Au$_{2}$S$_{3}$ in Fdd2, (010) slab; r2SCAN+rVV10; ionisation energy: 5.29 eV
fluorite CaF$_{2}$, (111) slab; r²SCAN; ionisation energy: 8.51 eV; vs measured: CaF2 (Fm-3m): ionisation energy 11.96 eV (printed as work function, counted from valence band top)
Sr$_{2}$Nb$_{2}$O$_{7}$ in C2/m, (110) slab; r²SCAN; ionisation energy: 6.39 eV
La2Hf2O5S2 in I4/mmm, (001) surface; r²SCAN; ionisation energy: 6.48 eV
half-Heusler LiBeAs, (110) slab; r²SCAN; ionisation energy: 4.01 eV
zinc-blende CdSe in F$\bar{4}$3m, (110) slab; r2SCAN+rVV10; ionisation energy: 5.97 eV; vs measured: CdSe (wurtzite, P63mc): ionisation energy 6.62 eV ((110) face, photothreshold)
alpha-MnMoO4-type CrVO4 in C2/m, (110) surface; r2SCAN+U; ionisation energy: 6.36 eV
FeIn(BO$_{3}$)$_{2}$ in R$\bar{3}$, (10$\bar{1}$4) slab; r2SCAN+U; ionisation energy: 7.07 eV
Mg3GeN3 in R-3, (3-2-12) surface; r²SCAN; ionisation energy: 3.83 eV
GeSiSe3 in P21/c, (100) surface; r2SCAN+D4; ionisation energy: 5.56 eV
Sr3Cu2O4Cl2 in I4/mmm, (001) surface; r²SCAN; ionisation energy: 5.64 eV
NaCu$_{2}$PSe$_{4}$ in I$\bar{4}$2m, (101) slab; r²SCAN; ionisation energy: 4.25 eV
Mg$_{2}$Ge$_{3}$O$_{8}$ in P6$_{3}$mc, (11$\bar{2}$0) slab; r²SCAN; ionisation energy: 7.45 eV
Ag3Mo3O9(AsO4) in R-3m, (10-11) surface; r²SCAN; ionisation energy: 6.70 eV
Zn$_{2}$InGaO$_{5}$ in P6$_{3}$/mmc, (10$\bar{1}$0) slab; r²SCAN; ionisation energy: 6.32 eV
zincospiroffite (Zn$_{2}$Te$_{3}$O$_{8}$), (111) slab; r²SCAN; ionisation energy: 6.53 eV
NiV2O6 in P-1, (010) surface; r²SCAN; ionisation energy: 7.40 eV
Sr2MgWO6 in I4/m, (100) surface; r²SCAN; ionisation energy: 5.99 eV
tetragonal YOF, (101) slab; r²SCAN; ionisation energy: 6.28 eV
K2NiF4-type K$_{2}$CoF$_{4}$, (001) slab; r²SCAN; ionisation energy: 3.29 eV
LaSc$_{3}$S$_{6}$ in P2$_{1}$/m, (30$\bar{1}$) slab; r2SCAN+rVV10; ionisation energy: 6.31 eV
ScNb$_{3}$O$_{9}$ in P2$_{1}$/m, (100) slab; r²SCAN; ionisation energy: 8.24 eV
TiNb$_{3}$O$_{6}$ in R$\bar{3}$, (10$\bar{1}$1) slab; r²SCAN; ionisation energy: 4.63 eV
ZrTe4 in P21/m, (001) surface; r2SCAN+rVV10; ionisation energy: 4.66 eV
SnB$_{4}$O$_{7}$ in Pmn2$_{1}$, (010) slab; r²SCAN; ionisation energy: 5.21 eV
AgAlO$_{2}$ in P6$_{3}$/mmc, (10$\bar{1}$0) slab; r²SCAN; ionisation energy: 5.36 eV
Na2SiS3 in Cmc21, (100) surface; r2SCAN+rVV10; ionisation energy: 5.08 eV
GeSe$_{2}$ in I$\bar{4}$2d, (110) slab; r²SCAN; ionisation energy: 5.93 eV
orthorhombic thulium cobalt oxide (TmCoO3) in Pnma, (121) facet, non-spin-polarized; r2SCAN+U (remark: 4f levels left out); ionisation energy: 6.21 eV
Ca$_{9}$Sn$_{3}$O$_{2}$ in P$\bar{3}$m1, (01$\bar{1}$2) slab; r²SCAN; ionisation energy: 2.01 eV
YAgF$_{4}$ in P4/mmm, (101) slab; r²SCAN; ionisation energy: 6.63 eV
SrGa2S4 in Cccm, (011) surface; r²SCAN; ionisation energy: 6.66 eV